Calculated properties

Crystal & Space group & Case & Functional & Remark & Result \\
\hline
amorphous In-Ga-Zn oxide (In:Ga:Zn = 5:1:3) & - & Zn atom (with a share of the trapped electrons; neighbours O at 1.88, 1.92, 1.98 and 2.06 Å; nearest metal In at 2.99 Å; 2.23 Å from the defect) at an O vacancy (charge 0; the missing O was bonded to 3 In and 1 Zn; nearest metals In at 1.7 Å, In at 1.9 Å, Zn at 2.2 Å, In at 2.7 Å and In at 3.5 Å) & LAK ΔSCF on r2SCAN geometries & not checked against measurements; a learned potential made the glass & Zn 2p core-level shift (CLS) from the mean Zn binding energy in the pristine film 0.08 eV \\
amorphous Al2O3 on amorphous In3GaZn2O8 & - & Zn atom (bonded to 3 O at 1.94 to 2.00 Å and 1 In at 2.75 Å; 2.1 Å from the defect's centre; 1.5 Å into the amorphous In3GaZn2O8 from the interface) at an O vacancy with added 2 H (charge +2; 2.0 Å into the amorphous In3GaZn2O8 from the interface) in a stack & PBEsol ΔSCF on HSE06 geometries & atoms' shifts narrowly missed their lab check; one small model of the interface; includes a wider rearrangement of the stack; the passivant doesn't stay bonded at the defect & ΔEB(Zn 2p) relative to the same atom in the defect-free system 0.51 eV; ΔEB^initial(Zn 2p) vs. the same atom without the defect 0.99 eV; contribution of final-state screening to the zinc 2p XPS shift compared with the same atom without the defect -0.48 eV \\
a-In–Ga–Zn–O with cation ratio In:Ga:Zn = 1:1:4 & - & Zn atom (with a share of the trapped electrons; neighbours O at 1.97, 2.09 and 2.11 Å; nearest metal Zn at 2.42 Å; 1.53 Å from the defect) at an O vacancy holding one H (charge -1; as H on metal; the missing O was bonded to 4 Zn; nearest metals Zn at 1.5 Å, Zn at 1.7 Å, In at 2.1 Å, Zn at 2.7 Å and Zn at 3.3 Å) & LAK ΔSCF on r2SCAN geometries & not checked against measurements; a learned potential made the glass; it may ionize in a larger cell; metals trap two of the electrons, and in HSE06 such forms are almost never as stable as charge +1; without the cell's charged background, about 0.2 eV higher per unit of positive charge & Zn 2p core-level shift (CLS) from the mean Zn binding energy in the pristine film -0.34 eV \\
amorphous In-Ga-Zn oxide (In:Ga:Zn = 2:1:1) & - & Zn atom (neighbours O at 1.96, 2.00, 2.07 and 2.16 Å; H at 1.72 Å; nearest metal Zn at 2.81 Å; 1.72 Å from the defect) at interstitial H (charge -1; as H on metal; nearest metals Zn at 1.7 Å, Zn at 1.8 Å, In at 2.1 Å, In at 3.1 Å and In at 3.3 Å) & HSE06 ΔSCF on r2SCAN geometries & not checked against measurements; a learned potential made the glass; usually not the lowest form at this charge; without the cell's charged background, about 0.2 eV higher per unit of positive charge & Zn 2p core-level shift (CLS) from the mean Zn binding energy in the pristine film -0.14 eV \\
InGaZnO4 (IGZO) & No. 10 & H_i-Al_Ga complex, Ga and Zn ordered in rows, charge +1, atom: Zn with 5 O at 1.93 to 2.25 Å, 2.2 Å from the defect & PBEsol ΔSCF on r2SCAN geometries & such values missed their lab check, which had only other elements & ΔBE(Zn 2p) vs. defect-free bulk 0.66 eV \\
a-In–Ga–Zn–O with cation ratio In:Ga:Zn = 1:2:1 & - & Zn atom (neighbours O at 1.91, 1.94 and 2.18 Å; H at 1.61 Å; nearest metal Ga at 3.14 Å; 1.61 Å from the defect) at interstitial H (charge -1; as H on metal; nearest metals Zn at 1.6 Å, In at 1.9 Å, Ga at 2.8 Å, In at 2.9 Å and In at 2.9 Å) & HSE06 ΔSCF on r2SCAN geometries & not checked against measurements; a learned potential made the glass; usually not the lowest form at this charge; without the cell's charged background, about 0.2 eV higher per unit of positive charge & Zn 2p core-level shift (CLS) from the mean Zn binding energy in the pristine film -0.12 eV \\
In-Zn-O in the amorphous phase (In:Zn at. ratio 1:3) & - & Zn atom (with a share of the trapped electrons; neighbours O at 1.98, 2.01 and 2.01 Å; nearest metal Zn at 2.45 Å; 2.57 Å from the defect) at interstitial H (charge -1; as a hydroxyl; nearest metals Zn at 2.3 Å, Zn at 2.5 Å, Zn at 2.6 Å, In at 2.7 Å and Zn at 3.0 Å) & LAK ΔSCF on r2SCAN geometries & not checked against measurements; a learned potential made the glass; it may ionize in a larger cell; metals trap two of the electrons, and in HSE06 such forms are almost never as stable as charge +1; without the cell's charged background, about 0.2 eV higher per unit of positive charge & Zn 2p core-level shift (CLS) from the mean Zn binding energy in the pristine film -0.75 eV \\
a-In–Ga–Zn–O with cation ratio In:Ga:Zn = 2:1:2 & - & metal atom (of those within 4 Å) whose 1s level changes most at interstitial H (charge +1) & HSE06 ΔSCF on r2SCAN geometries & not checked against measurements; a learned potential made the glass; without the cell's charged background, about 0.2 eV higher per unit of positive charge; some sites aren't minima in HSE06; some sites include a lasting rearrangement of the glass & site-averaged Zn 2p CLS (7 Zn sites, site BE minus mean Zn BE in the defect-free film) 0.02 eV; minimum Zn 2p core-level binding-energy shift over 7 Zn sites (relative to the Zn mean in the defect-free film) -0.44 eV; highest Zn 2p core-level shift among 7 Zn sites, relative to the mean Zn 2p binding energy of the defect-free film 0.24 eV \\
a-In–Ga–Zn–O with cation ratio In:Ga:Zn = 1:1:2 & - & Zn atom (neighbours O at 1.88, 1.88 and 1.97 Å; nearest metal Zn at 2.84 Å; 2.76 Å from the defect) at an O vacancy (charge +2; the missing O was bonded to 1 In and 3 Zn; nearest metals In at 2.1 Å, Zn at 2.3 Å, Zn at 2.5 Å, Zn at 2.8 Å and Ga at 3.4 Å) & r2SCAN ΔSCF & not checked against measurements; a learned potential made the glass; without the cell's charged background, about 0.2 eV higher per unit of positive charge & Zn 2p core-level shift (CLS) from the mean Zn binding energy in the pristine film 0.66 eV \\
In-Zn-O in the amorphous phase (In:Zn at. ratio 1:5) & - & Zn atom (neighbours O at 1.99, 2.00 and 2.04 Å; H at 1.66 Å; nearest metal Zn at 2.97 Å; 1.66 Å from the defect) at interstitial H (charge -1; as H on metal; nearest metals Zn at 1.7 Å, Zn at 1.7 Å, In at 2.7 Å, In at 3.0 Å and Zn at 3.0 Å) & LAK ΔSCF on r2SCAN geometries & not checked against measurements; a learned potential made the glass; usually not the lowest form at this charge; without the cell's charged background, about 0.2 eV higher per unit of positive charge & Zn 2p core-level shift (CLS) from the mean Zn binding energy in the pristine film 0.32 eV \\
Ga-Zn-O in the amorphous phase (Ga:Zn at. ratio 1:1) & - & Zn atom (with a share of the trapped electrons; neighbours O at 2.01, 2.20 and 2.27 Å; nearest metal Zn at 2.49 Å; 2.59 Å from the defect) at interstitial H (charge -1; as a hydroxyl; nearest metals Zn at 2.5 Å, Ga at 2.6 Å, Zn at 2.6 Å, Zn at 2.6 Å and Zn at 2.6 Å) & HSE06 ΔSCF on r2SCAN geometries & not checked against measurements; a learned potential made the glass; it may ionize in a larger cell; metals trap two of the electrons, and in HSE06 such forms are almost never as stable as charge +1; includes a lasting rearrangement of the glass; without the cell's charged background, about 0.2 eV higher per unit of positive charge & Zn 2p core-level shift (CLS) from the mean Zn binding energy in the pristine film -0.42 eV \\
a-In–Ga–Zn–O with cation ratio In:Ga:Zn = 1:3:6 & - & Zn atom (with a share of the trapped electrons; neighbours O at 1.93, 2.05 and 2.06 Å; nearest metal Zn at 2.50 Å; 3.02 Å from the defect) at interstitial H (charge -1; as a hydroxyl; nearest metals Ga at 2.3 Å, Zn at 2.4 Å, Zn at 2.5 Å, Zn at 2.6 Å and Zn at 2.6 Å) & HSE06 ΔSCF on r2SCAN geometries & not checked against measurements; a learned potential made the glass; metals trap two of the electrons, and in HSE06 such forms are almost never as stable as charge +1; includes a lasting rearrangement of the glass; without the cell's charged background, about 0.2 eV higher per unit of positive charge & Zn 2p core-level shift (CLS) from the mean Zn binding energy in the pristine film 0.04 eV \\
a-In–Ga–Zn–O with cation ratio In:Ga:Zn = 1:4:1 & - & Zn atom (with a share of the trapped electrons; neighbours O at 1.99, 2.05, 2.15 and 2.20 Å; nearest metal Ga at 2.40 Å; 3.17 Å from the defect) at an O vacancy holding one H (charge -1; as H on metal; the missing O was bonded to 3 Ga; nearest metals Ga at 1.8 Å, Ga at 2.2 Å, Ga at 2.4 Å, Ga at 2.8 Å and Zn at 3.2 Å) & LAK ΔSCF on r2SCAN geometries & not checked against measurements; a learned potential made the glass; it may ionize in a larger cell; metals trap two of the electrons, and in HSE06 such forms are almost never as stable as charge +1; without the cell's charged background, about 0.2 eV higher per unit of positive charge & Zn 2p core-level shift (CLS) from the mean Zn binding energy in the pristine film -0.57 eV \\